Calculations on a C atom (in C6H16N, which has no bond to the surface; bonded to 3 H and C; one of 3 alike) of reacted NEt3 (turned into C6H16N (with H from the slab, with no bond to the surface)) on am-SiO$_{2}$ with a surface OH concentration of 4.1 per nm² (adsorption density 0.69 nm⁻²) with r2SCAN+rVV10 (remark: one small patch, and a learned potential made the glass; the surface is metastable, as it has a lower form; other products may be lower) yield a length of the C–H bond of 1.09 Å, a bonded C–C distance of 1.51 Å and a vertical position with respect to the top non-H surface atom prior to adsorption of 0.7 Å.